DFT results

crystal; symmetry; system; functional; remark; DOS within ~0.4 eV of E_F [states/eV per atom]
InGaNAs; R3m, no. 160; -; PBE+D3(BJ); doubtful; 0.091
ordered Mg0.5Zn0.5; P63/mmc, no. 194; neutral point defect V_Zn, 36-atom supercell; RPBE; -; 0.290
ordered Hf0.5Zr0.5TiMoN3; Pm, no. 6; -; rSCAN; -; 0.305
Ti3CN2; C2/m; Hf substituting for Ti (site 1 of 2), 1 in 15; DFT-PBEsol; -; 0.340
NiS; P-3m1; Se substituting for S, 1 in 18; DFT-PBE; -; 0.750
In2AlN2As; Pm, no. 6; point defect Se_N (site 1 of 4), Se doping level: 12.5%; PBE+D3(BJ); -; 0.133
Hf5C2N3; C2/m, no. 12; point defect O_N (site 2 of 2), 1 in every 9 substituted; rSCAN; -; 0.229
YRu3B2; P6/mmm, no. 191; -; DFT (r2SCAN); -; 0.645
VMoO2; P-3m1, no. 164; -; DFT-PBE; doubtful; 0.618
IrPt; R-3m; neutral Pt vacancy, 32-atom cell; DFT-PBEsol; -; 1.268
ordered Hf0.6Zr0.4N; Immm, no. 71; point defect C_N (site 3 of 3), C doping level: 20%; revTPSS; -; 0.289
PdCu7; Pmmm; Cd substituting for Cu (site 4 of 4), 3.57% Cd; DFT (LDA); -; 0.293
Ti3N2; R-3c, no. 167; point defect C_N, C doping level: 25%; rSCAN; -; 0.571
La5Sb3; P63/mcm; As substituting for Sb, 1 in 12; DFT-PBE; -; 1.033
TaMo3Se8; -; freestanding sheet; DFT-PBEsol; -; 0.386
Hf7ZrCN7; P1, no. 1; neutral point defect V_N (site 5 of 7), 32-atom supercell; DFT-PBE; -; 0.272